Computed values

amorphous oxide with a metal composition of In:Ga:Zn = 2:1:3, Zn atom (neighbours O at 1.89, 1.91 and 1.99 Å; H at 1.81 Å; nearest metal Ga at 2.96 Å; 1.8 Å from the defect) at an O vacancy holding one H (charge +1; as H on metal; the missing O was bonded to 2 In and 2 Zn; nearest metals Zn at 2.0 Å, In at 2.1 Å, In at 2.4 Å, Zn at 2.5 Å and Zn at 3.5 Å) by HSE06 ΔSCF on r²SCAN geometries (remark: not checked against measurements; a learned potential made the glass; without the cell's charged background, about 0.2 eV higher per unit of positive charge) → core-level Zn 2p binding-energy shift (relative to its element's mean in the defect-free film) 0.61 eV
Ir(CH2CHCH2)(a) → Ir(CH2CCH2)(a) + H(a) on the Ir(111) surface with a preadsorbed nitrogen density of 5.8 atoms/nm², cell cross-section 1.03 nm^2 by harmonic transition-state theory on rev-vdW-DF2 (remark: this method missed its lab check on clean surfaces' barriers; the barrier may be too low, as DFT didn't follow the whole path; DFT didn't follow the whole path) → log10 of the forward rate constant in s⁻¹ (200 °C) -1.8, log10 of the forward rate constant in s⁻¹ (300 °C) 1.0, log10 of the forward rate constant in s⁻¹ (400 °C) 2.9, log10 of the backward rate constant in s⁻¹ (300 °C, per site at unit coverages) 8.6
N on Si's site with added H near the interface of pseudomorphic Si0.75Ge0.25 on Si(001), 0.3 Å deep in Si, measured from interface 1 by HSE06 (remark: one site in one model) → net spin moment (charge state 0) 0.00 μB
As at the Σ5 symmetric tilt grain boundary on the (310) plane with [001] tilt axis in fcc Cu, optimal segregation site, A = 0.81 nm² per solute atom by r2SCAN → shortest As-Cu distance from the solute 2.30 Å, Bader charge of the As solute -0.40 e, Voronoi volume of the As solute 12.6 Å³
surface-bound PF3 on the (100) facet of rhodium, cell cross-section 1.16 nm^2 by r²SCAN+rVV10//rev-vdW-DF2 → mean adsorption energy per adsorbate (negative if bound) (0.9 per nm²) -2.31 eV, mean adsorption energy per adsorbate (negative if bound) (1.7 per nm²) -2.33 eV, mean adsorption energy per adsorbate (negative if bound) (2.6 per nm²) -2.33 eV, mean adsorption energy per adsorbate (negative if bound) (3.4 per nm²) -2.34 eV, mean adsorption energy per adsorbate (negative if bound) (4.3 per nm²) -2.36 eV, mean adsorption energy per adsorbate (negative if bound) (5.2 per nm²) -2.26 eV
monoclinic HfO2 (P21/c, #14), Hf-site Os, charge -3, spin 1/2, about C1 symmetry, nucleus: Hf with 7 O at 2.05 to 2.21 Å, 3.52 Å from the atom with the most spin, mean of 2 alike by r²SCAN on HSE06 geometries (remark: this charge is never the stable one) → net spin on the atom (in its Voronoi cell) 0.004 electrons
dissociation of adsorbed AlH(CH3)2 into adsorbed AlH(CH3) and CH3 on the Al/Ni-terminated NiAl(110) surface bearing 2.4 acetylacetonate (acac) per nm², 1.64 nm² cell, acac: acetylacetonate by rev-vdW-DF2 → Al-C distance in the transition state (breaking bond) 2.72 Å, magnitude of the transition state's imaginary frequency (rigid slab) 111 cm-1, net Bader charge on the adsorbate in the transition state -0.05 e, zero-point correction to the forward barrier -0.01 eV
amorphous oxide with a metal composition of In:Ga:Zn = 1:3:2, Ga atom (bonded to 4 O; 3.88 Å from the defect) at interstitial H (charge +1; as a hydroxyl; nearest metals Ga at 2.3 Å, Ga at 2.4 Å, Zn at 2.5 Å, Zn at 2.9 Å and Ga at 3.1 Å) by LAK on r²SCAN geometries (remark: such values missed their lab check; a learned potential made the glass; includes a lasting rearrangement of the glass) → quadrupole coupling C_Q of ⁷¹Ga 13.2 MHz
vacancy-compensated Pr-doped Pca2₁ HfO2, Pr on 18.8% of cation sites and vacancies on 4.69% of O sites, zero stress, single Hf26Pr6O61 SQS, single domain, axis 1 ∥ long axis, axis 3 ∥ P (fluorite reference) by r²SCAN+rVV10 (remark: not checked against measurements; the polar phase is strongly distorted) → elastic constant C44 78 GPa, elastic constant C55 71 GPa, elastic constant C66 91 GPa
m-ZrO2, Zr-site Ir, charge +2, spin 3/2, about C1 symmetry, nucleus: Zr with 7 O at 2.03 to 2.42 Å, 3.4 Å from the atom with the most spin by PBEsol on HSE06 geometries (remark: hardly checked against measurements for such a metal; the isotropic part is numerically unsure by about 3 MHz; the isotropic part lacks core polarization) → isotropic ⁹¹Zr hyperfine coupling a -4.86 MHz
amorphous oxide with a metal composition of In:Ga:Zn = 3:2:1, In atom (bonded to 6 O; 2.87 Å from the defect) at interstitial H (charge -1; as a hydroxyl; nearest metals Ga at 2.3 Å, Ga at 2.6 Å, Zn at 2.6 Å, Ga at 2.7 Å and In at 2.9 Å) by r2SCAN (remark: not checked against measurements; a learned potential made the glass; it may ionize in a larger cell; metals trap two of the electrons, and in HSE06 such forms are almost never as stable as charge +1; without the cell's charged background, about 0.2 eV higher per unit of positive charge; with the core hole its sign may differ) → initial-state In 1s binding-energy shift (relative to its element's mean in the defect-free film) -0.30 eV, initial-state In 1s binding-energy shift (relative to the same atom without the defect) 0.07 eV
trigonal Ta2N (P-3m1, #164), suspended 0.62 nm diameter [10-10]-oriented nanowire, Ta8N4 per period, 12 atoms in total by PBEsol on rescaled r²SCAN geometries (remark: not checked against measurements) → excess energy over the bulk crystal (0 K) 1.851 eV/atom, excess energy per nominal surface area (0 K) 3.46 J/m²